{"formula": "bare AlN(10-10) surface", "case": "C atom (in C9H17HfN2; bonded to 3 H and N; 2.7 Å above the adsorbate-free surface's top heavy atom; one of 2 alike) of reacted HfCp(NMe2)3 (split into C9H17HfN2 (on Al and N) and C2H6N (on Al)), coverage 0.59 per nm²", "xc": "r2SCAN ΔSCF on r2SCAN+rVV10 geometries", "remark": "not checked against measurements; other products may be lower", "C 1s core-level shift (CLS) from the C site with 3 H and one N as bonded neighbors in gas-phase Hf(C5H5)(NMe2)3 [eV]": -0.38, "initial-state contribution to ΔEB(C 1s), referenced to the C site with one N and 3 H neighbors in Hf(C5H5)(NMe2)3(g) [eV]": 0.67, "core-hole screening contribution to the C 1s BE shift (referenced to C with 3 H and one N as bonded neighbors in HfCp(NMe2)3 vapor) [eV]": -1.05}
{"formula": "(2×1)-reconstructed Si(100) surface with one Si–OH and one Si–H per dimer, all Si–OH on the same side of the row", "case": "C atom (in a molecule with no bond to the surface; bonded to 3 H and C; one of 2 alike) of intact adsorbed iPrOH, coverage 0.85 per nm²", "xc": "r2SCAN ΔSCF on r2SCAN+rVV10 geometries", "remark": "not checked against measurements; the surface is metastable, as it has a lower form", "C 1s CLS referenced to C bonded to 3 H and C in the free iPrOH molecule, mean of 2 such atoms [eV]": -1.27, "initial-state part of the C 1s shift (relative to C bonded to 3 H and C in gaseous iPrOH, a mean over 2 such atoms) [eV]": -0.03, "final-state (screening) part of the C 1s shift (relative to C bonded to 3 H and C in gaseous iPrOH, a mean over 2 such atoms) [eV]": -1.24}